{"formula": "CsSr2Cr2F11", "sg": "No. 139", "xc": "r2SCAN+U", "electrons per atom (filled shells, Cs 5p)": 6.0, "band centre from the valence band top (filled shells, Cs 5p) [eV]": -5.76, "electrons per atom (filled shells, Cr 3d)": 3.9, "band centre from the valence band top (filled shells, Cr 3d) [eV]": -1.98, "electrons per atom (filled shells, F 2p)": 5.7, "band centre from the valence band top (filled shells, F 2p) [eV]": -3.53}
{"formula": "Ba3Pd2Sn2", "sg": "No. 57", "xc": "r2SCAN", "formation energy [eV/atom]": -0.77}
{"formula": "ZrHSeCl", "sg": "No. 160", "xc": "r2SCAN+rVV10", "elastic constant (C11) [GPa]": 165, "elastic constant (C12) [GPa]": 45.3, "elastic constant (C13) [GPa]": 8.4, "elastic constant (C33) [GPa]": 39.0, "elastic constant (C44) [GPa]": 9.3, "elastic constant (C14) [GPa]": 1.6}
{"formula": "PtRh2Te6", "sg": "No. 162", "xc": "r2SCAN+rVV10", "volume [Å³/atom]": 24.3}
{"formula": "Sr2PdAl2", "sg": "No. 15", "xc": "r2SCAN", "permittivity at 633 nm (ε1)": -3.9, "permittivity at 633 nm (ε2)": 16}
{"formula": "Ni6Sn2B", "sg": "No. 225", "xc": "r2SCAN", "nearest neighbours (Ni–B) [Å]": 1.94, "nearest neighbours (Ni–Sn) [Å]": 2.67}
{"formula": "Ba2Ni2Sb2N", "sg": "No. 12", "xc": "r2SCAN", "elastic constant (C44) [GPa]": 27.5, "elastic constant (C55) [GPa]": 23.6, "elastic constant (C66) [GPa]": 28.5, "elastic constant (C15) [GPa]": -4.0, "elastic constant (C25) [GPa]": 9.4, "elastic constant (C35) [GPa]": 3.9}
{"formula": "Sr2Sc2Bi2P", "sg": "I4/mmm", "xc": "r2SCAN+rVV10", "permittivity at 633 nm (ε1)": 10, "permittivity at 633 nm (ε2)": 11}
{"formula": "vanadium(III) oxyfluoride", "sg": "No. 31", "xc": "r2SCAN+U shifted to the HSE06 gap", "refractive index at 589 nm (along a)": 2.52, "refractive index at 589 nm (along b)": 2.29, "refractive index at 589 nm (along c)": 2.53}
{"formula": "ZnFeSi4O10", "sg": "No. 130", "xc": "r2SCAN+U", "volume [Å³/atom]": 12.1}
{"formula": "Cs3TiCl7", "sg": "No. 127", "xc": "r2SCAN+rVV10", "field gradient Vzz (Ti) [×10²¹ V/m²]": -0.57, "field gradient's asymmetry (Ti)": 0.59, "quadrupole coupling size (Ti) [MHz]": 3.39, "highest NQR line (Ti) [MHz]": 0.699}
{"formula": "HfAg3Zn12", "sg": "No. 123", "xc": "r2SCAN", "unscreened plasma energy of free electrons [eV]": 5.77, "least unscreened plasma energy over polarisations [eV]": 3.59, "lowest plasmon [eV]": 12.31, "plasmonic quality −ε1/ε2 at 633 nm": 0.60, "sunlight absorbed by an opaque piece [%]": 26, "daylight through a 10 nm film [%]": 15}
{"formula": "YMg11Ni", "sg": "No. 12", "xc": "r2SCAN", "colour CIELAB (L*)": 88, "colour CIELAB (a*)": 0.00, "colour CIELAB (b*)": -2, "colour CIELAB (C*)": 2}
{"formula": "LaSc3Ni8", "sg": "No. 156", "xc": "r2SCAN", "mean Bader charge (La) [e]": 1.08, "mean Bader charge (Sc) [e]": 1.49, "mean Bader charge (Ni) [e]": -0.69}
{"formula": "BaRhSiN", "sg": "No. 129", "xc": "r2SCAN", "plasma frequency [eV]": 1.55, "rms Fermi velocity [×10⁵ m/s]": 4.60, "resistivity times mean free path [×10⁻¹⁶ Ω m²]": 101, "lowest plasma frequency [eV]": 0.78, "highest plasma frequency [eV]": 1.81, "resistivity times mean free path along best axis [×10⁻¹⁶ Ω m²]": 75.6}
{"formula": "ZrRh5", "sg": "No. 65", "xc": "r2SCAN", "elastic constant (C11) [GPa]": 360, "elastic constant (C12) [GPa]": 186, "elastic constant (C13) [GPa]": 186, "elastic constant (C22) [GPa]": 351, "elastic constant (C23) [GPa]": 177, "elastic constant (C33) [GPa]": 360}